Calculated properties

## MoUN4 in P4/mmm, tetragonal
r2SCAN meta-GGA results
N(E) within ~0.4 eV of E_F: 0.515 states/eV per atom
maximum zone-centre phonon frequency ω_max of the modelled cell: 725.1 cm⁻¹

## H2Al2TeSeO10 in C2, monoclinic
DFT (PBEsol) results
remark: doubtful: the cell and its end members may not have kept one structure
mixing enthalpy with respect to C2/c HAlTeO5 and C2/c HAlSeO5: 5.912 meV atom⁻¹

## YSeF(11-20) slab in P63/mmc, hexagonal, 9.9 Å thick film
PET-MAD-S 1.6 (machine-learned potential) results
surface energy γ: 0.87 J/m^2

## 1T-TiSSe in P3m1
r2SCAN meta-GGA results
remark: doubtful: it includes the strain energy of another functional's geometry
heat of formation: -1.40 eV per atom

## SnNaBr3, chlorine dopant on a bromine site (next to 3 Na and 3 Sn) in a sheet, 1/12 substitution
PET-MAD-S 1.6 (machine-learned potential) results
energy of substitution: -0.25 eV

## NiCdF6 in R-3
DD-r2SCANH results
calculated max. energy gap near E_F: 4.701 eV
calculated energy of the lowest unoccupied state relative to the highest occupied state: 4.701 eV

## TiHf3C4 in C2/m, monoclinic, magnesium dopant on a titanium site, 1/6 substitution
DFT (PBEsol) results
N(E) within ~0.4 eV of E_F: 0.226 states/eV per atom

## PtCuSrGe2(100) slab in I-4m2, tetragonal, 12.9 Å thick film
r2SCAN meta-GGA results
surface energy γ: 0.93 J/m^2

## KRb2As in P63/mmc, hexagonal, neutral vacancy on the arsenic sublattice, 32-atom supercell
r2SCAN meta-GGA results
average outward breathing displacement of the defect's nearest neighbours: 0.168 Å
maximum host-atom displacement: 0.269 Å

## Al3AgTi2 in Cmmm, orthorhombic
DFT-LDA results
remark: without LO-TO splitting
highest-frequency Γ mode without LO–TO splitting: 345 cm⁻¹

## Cr4GeSe8 in F-43m, cubic, neutral vacancy on the selenium sublattice (3-fold site), 26-atom supercell
PBEsol+DMFT results
long-time d-shell moment in the paramagnet (maximum over sites): 3.657 Bohr magnetons
maximum instantaneous local moment of a d shell: 3.825 Bohr magnetons

## Ni2Ge3O8(110) slab in C2/m, monoclinic, 4.9 Å thick film
r2SCAN+rVV10 results
magnetic moment: 0.31 μB/atom

## Ga2NP in Cm, Si substituting for Ga (site 1 of 6), 1 in 12
DFT-LDA results
remark: doubtful: it includes the strain energy of another functional's geometry
energy of substitution: 0.33 eV

## Ni4RhSc in F-43m, cubic, neutral vacancy on the rhodium sublattice, 24-atom supercell
HSE06 hybrid DFT results
N(E) within ~0.4 eV of E_F: 0.528 states/eV per atom
spin polarization near the Fermi level: -53.88 %
total spin magnetic moment of the cell: 10.38 Bohr magnetons
largest atomic spin magnetic moment: 0.793 Bohr magnetons

## Ni2MoSi2 in P4/mbm, tetragonal, arsenic dopant on a silicon site, 1/12 substitution
DFT (PBEsol) results
N(E) within ~0.4 eV of E_F: 0.303 states/eV per atom

## Pt4IrSc5 in P4/mmm, tetragonal
HSE06 hybrid DFT results
N(E) within ~0.2 eV of E_F: 0.425 states/eV per atom

## Sn2SrBa2Sb4 in C2/m, monoclinic
PET-OMat-S (machine-learned potential) results
remark: without LO-TO splitting
highest-frequency Γ mode without LO–TO splitting: 126 cm⁻¹

## AlCu5Ni2Pt2 in C2, monoclinic
EAM (force field) results
softest optical mode frequency at q = 0 (negative if unstable): 68.72 cm⁻¹

## GaInAsSb(010) slab in Cm, monoclinic, 10.8 Å thick film
DFT (PBEsol) results
calculated minimum direct band gap: 0.665 eV

## PbAgCsF6 in P312, trigonal
GAM results
static ε_r: 5.6

## SiTe in R-3m, rhombohedral, 2D sheet, 1-layer-thick film
DFT-LDA results
remark: doubtful
work function φ: 3.98 eV

## Mo4Ge3Si5 in P4mm, tetragonal, neutral vacancy on the silicon sublattice (site 5 of 5), 48-atom supercell, elemental reference states
r2SCAN+D3(BJ)-ATM results
formation energy: 3.06 eV

## fluorite-type Sn2Pt
HSE12s+SOC results
calculated energy gap: 0.00 eV

## AuScCaTe3(100) slab in P21/m, monoclinic, 7.8 Å thick film
DFT (PBEsol) results
mean nearest-neighbour distance: 2.771 Å
vertical distance between the film's topmost and bottommost nuclei: 7.527 Å
min. internuclear distance: 2.701 Å